Simulation summary

| crystal | case | method | remark | result |
|---|---|---|---|---|
| amorphous SiO2 surface with an OH density of 4.1 nm⁻² | reaction [C5H8N2]H* + RuO4 → [C5H8N2]ORuO2(OH)* at a full inhibitor layer of 1,3-dimethylimidazol-2-ylidene (bound by IMe + H* → C5H9N2*; 0.7 per nm²), 1.45 nm² periodic slab, gas held at 10 Pa | transition-state theory on optB88-vdW//r²SCAN+rVV10 | not checked against measurements; one patch of a glass that a learned potential made; the slab has a lower form; with estimated vibrations | Arrhenius activation energy of the surface reaction starting from the adsorbed state at 250 °C 1.01 eV; log10 of the rate constant from the adsorbed state in s⁻¹ at 250 °C 1.9; log10 k_r (reverse reaction, k_r in s⁻¹) at 250 °C -6.3; log10 γ (γ = reaction probability per collision) at 250 °C -8.2 |
| amorphous Si3N4 with 4.3 NH2 and 4.3 NH per nm², carrying the product of Ru(dmbd)(CO)3 → Ru(dmbd)(CO)2* + CO | reaction Ru(dmbd)(CO)2* + H2 → Ru(dmbd)(CO)2(H2) (which leaves the surface), 1.16 nm² periodic slab, gas held at 10 Pa | transition-state theory on HSE06-D3(BJ)//r²SCAN+rVV10 | not checked against measurements; its edge-sharing tetrahedra may be unusually reactive; one patch of a glass that a learned potential made; the slab has a lower form | Arrhenius activation energy of the surface reaction starting from the adsorbed state at 250 °C 1.09 eV; log10 of the rate constant from the adsorbed state in s⁻¹ at 250 °C 2.7; log10 k_r (reverse reaction, k_r in s⁻¹) at 250 °C 7.4; E_a for desorption of the gaseous product (Arrhenius, 250 °C) 0.64 eV; lg(k_des/s⁻¹) for gaseous product desorption, T = 250 °C 11.5; log10 γ (γ = reaction probability per collision) at 250 °C -10.4 |
| clean W(110) surface | reaction MoO2(acac)2 → C10H13MoO6* + H* (by C-H scission; MoO2(acac)2 = bis(acetylacetonato)dioxomolybdenum) at a full inhibitor layer of aniline (bound by aniline → C6H6N* + ½ H2; 2.0 per nm²), 1.48 nm² periodic slab, gas held at 10 Pa | transition-state theory on r²SCAN+rVV10 | not checked against measurements; with estimated vibrations | Arrhenius activation energy of the surface reaction starting from the adsorbed state at 250 °C 1.72 eV; log10(A / s⁻¹) for the reaction from the adsorbed state at 250 °C 13.1; log10 of the rate constant from the adsorbed state in s⁻¹ at 250 °C -3.4; log10 k_r (reverse reaction, k_r in s⁻¹) at 250 °C -1.3; log10 γ (γ = reaction probability per collision) at 250 °C 0.0 |